Task: estimate the PBEsol+SOC result for VAu [P4/nmm].
Answer: density of states within about 0.2 eV of the Fermi level 1.171 states/eV per atom, largest spin moment on one atom 0.354 μB and largest orbital moment on one atom, in size 0.013 μB